Computed values

formula  space group  case  theory  result
rhombohedral Mg$_{2}$GaBiO$_{6}$  R3  -  r2SCAN  shear modulus (Hill average) 86.36 GPa; Young's modulus (Hill average) 220.5 GPa; elastic constant C11 293.8 GPa; elastic constant C12 118.9 GPa; elastic constant C13 97.50 GPa
orthorhombic PuGe  Pnma  under biaxial strain of +1.5% in the (100) plane, other dimensions fixed  PBEsol  calculated band gap 0.0 eV
trigonal In$_{2}$Al$_{6}$P$_{5}$As$_{3}$  P3m1  -  r2SCAN  energy of formation -0.6 eV per atom
CoPt2Pd5  I4/mmm  spins ferromagnetic  LDA  net moment 0.5 μB per atom